Calculated properties

r²SCAN run on amorphous InGaZnO4 (cooled at 3 K/ps), O atom (bonded to 2 In, 1 Ga and 1 Zn; 2.87 Å from the defect) at interstitial H (charge +1; as a hydroxyl; nearest metals Ga at 2.5 Å, Ga at 2.5 Å, In at 2.7 Å, In at 2.7 Å and In at 3.0 Å) (remark: not checked against measurements; a learned potential made the glass; without the cell's charged background, about 0.2 eV higher per unit of positive charge; with the core hole its sign may differ) finished: initial-state chemical shift of the O 1s binding energy from its mean in the defect-free film = 0.51 eV, initial-state ΔBE(O 1s) vs. the same atom without the defect = 0.03 eV